Computed values

1. amorphous In-Ga-Zn-O (In:Ga:Zn = 4:2:3), O atom (bonded to 2 In and 1 Ga at 1.81 to 2.12 Å), quenched sample no. 5, free of defects: HSE06 on r²SCAN geometries (remark: such values missed their lab check; a learned potential made the glass) ¹⁷O QCC (C_Q) 4.96 MHz